Computed values

Formula  Space group  Theory  Result
AlGa4Pt3La2  P-4m2  r²SCAN  mean Bader charge (La) 1.63 e; mean Bader charge (Pt) -1.50 e; mean Bader charge (Ga) 0.03 e; mean Bader charge (Al) 1.16 e
Au2PdNb  P4/mmm  r²SCAN  mean Bader charge (Nb) 1.11 e; mean Bader charge (Pd) -0.02 e; mean Bader charge (Au) -0.55 e
ScCoAl4  Pmma  r²SCAN  mean Bader charge (Sc) 1.46 e; mean Bader charge (Co) -4.70 e; mean Bader charge (Al) 0.81 e
Al5Rh4V  P4/mmm  r²SCAN  mean Bader charge (V) 0.05 e; mean Bader charge (Rh) -2.17 e; mean Bader charge (Al) 1.72 e